Simulation summary

MEAM (force field) predicts that Mn2Fe2Co3 (space group R3m, no. 160) (remark: without LO-TO splitting) has a highest-frequency Γ mode without LO–TO splitting of 376 1/cm.